formula, space group, system, observed, method, remark, static relative permittivity
MgK2ZnF6 (magnesium potassium zinc fluoride), "Fm-3m, #225", -, -, GAM, -, 8.1
HfTi2O6, C2, -, -, PBEsol, -, 39.6
Al2Se5 (aluminum selenide), "I4/m, #87", -, -, r2SCAN, -, 23.0
Mg2ZrS4 (magnesium zirconium sulfide), "C2/m, #12", -, -, PBEsol, doubtful, 24.8
Al5As4Sb, "I-4m2, #119", -, -, PBEsol, doubtful, 12.1
BaAgI3, C2/m, -, -, PBEsol, -, 8.3
R-niobium(V) oxide, -, [010]–[001] shear strain: +1.8%, unstrained Nb2O5 (amorphous): static permittivity = 40, PBEsol, -, 24.7
aluminium monoxide, "Imm2, #44", -, -, r2SCAN+D3(BJ)-ATM, -, 6.5
LaAlTa2O8 (lanthanum aluminum tantalum oxide), "Imm2, #44", -, -, PBEsol, -, 36.4
HfTiSi2S8, "I-4m2, #119", [100] axis strained uniaxially by -2.25%, -, r2SCAN+D3(BJ)-ATM, -, 17.3
Cs2AuH5 (cesium gold hydride), "I4mm, #107", -, -, r2SCAN, -, 5.9
KPtO6I, "P312, #149", -, -, r2SCAN+D3(BJ)-ATM, -, 6.8
K2TaNbO6, Imm2, +1% biaxial strain in the (010) plane, "KTa0.50Nb0.50O3 (alloy): static permittivity = 290 (at 12.5 GHz, 350 nm film on R-plane sapphire, resonant cavity)", r2SCAN, -, 59.1
Ge3Si4C7, R3m, -, -, r2SCAN, -, 10.2
titanium orthosilicate, "I4_1/a, #88", -, "Ti0.5Si0.5O2 (alloy): static permittivity = 23 (sol-gel film calcined at 600 C, 0.5 kHz to 13 MHz, approximate)", PBEsol, -, 22.4
Ba6Se3TeS2, "C2/m, #12", -, -, r2SCAN+D4, -, 13.3
RbZnGaBr6 (rubidium zinc gallium bromide), "P312, #149", cell parameters taken from RbZnInBr6, -, r2SCAN, -, 9.7
Ruddlesden-Popper barium orthostannate, "I4/mmm, #139", "uniaxially strained by +2% along [110], zero transverse strain", -, r2SCAN, -, 18.9
BaSr2CaO4 (barium strontium calcium oxide), "Cmmm, #65", biaxially strained by -2.4% in the (001) plane, -, r2SCAN, -, 19.8
Ga4P3Sb, "I-42m, #121", -, -, PBEsol, doubtful, 14.5
Hf2TiGeO8, "C222, #21", -, -, PBEsol, doubtful: two programs disagree under PBEsol, 29.2
BiInS3 (bismuth indium sulfide), "P2_1/m, #11", biaxially strained by -0.8% in the (010) plane, -, PBEsol, -, 32.5
Rb2AcYTe3S, "Pm, #6", -, -, PBEsol, -, 13.9
YGaAl2N4 (yttrium gallium aluminum nitride), "Cm, #8", -, -, PBEsol, -, 11.2
CdBeSSe, "Pmn2_1, #31", biaxially strained by +0.8% in the (001) plane, -, PBEsol, -, 9.4
Zn4O3S, "I-42m, #121", 12 GPa, -, r2SCAN, -, 8.5
MgGeSb2O8, C2/m, -, -, r2SCAN+D3(BJ)-ATM, -, 12.2
CsRbTe (cesium rubidium telluride), "P4/nmm, #129", biaxially strained by +3% in the (001) plane, -, PBEsol, -, 6.5
Zn2Si2PAs3, "C2, #5", biaxially strained by +2% in the (001) plane, -, r2SCAN, -, 12.6
Sc6YGaO12 (scandium yttrium gallium oxide), "R-3, #148", -, -, PBEsol, -, 15.9
KTlI2 (potassium thallium iodide), "R3m, #160", [11-20] axis strained uniaxially by +3%, -, PBEsol, -, 10.0
TiSiS4, "I4_1/amd, #141", -, -, PBEsol, doubtful, 22.0